Calculated properties

At the RPBE ΔSCF on r²SCAN+rVV10 geometries level, a surface Ti atom (bonded to 8 Si, and to S of the adsorbate; level with the adsorbate-free surface's top heavy atom) beside intact adsorbed H2S on clean C54-TiSi₂(001) (coverage 0.64 per nm²) (remark: its lab check passed, but had no case like this; the thin slab distorts; the surface is metastable, as it has a lower form; at best metastable, as a reacted form is lower) shows a Ti 2p3/2 binding energy shift relative to the substrate peak of 0.46 eV.

At the r²SCAN ΔSCF on r²SCAN+rVV10 geometries level, a surface Ti atom (bonded to 5 N, and to S of the adsorbate; 0.1 Å below the adsorbate-free surface's top heavy atom) beside intact adsorbed H2S on clean (100)-oriented TiN surface (coverage 0.86 per nm²) (remark: its lab check passed, but had no case like this) shows a Ti 2p3/2 binding energy shift relative to the substrate peak of 0.06 eV, a Ti 2p3/2 BE shift from the substrate line (initial-state part only) of 0.13 eV and a ΔBE_final(Ti 2p3/2) vs. substrate peak of -0.07 eV.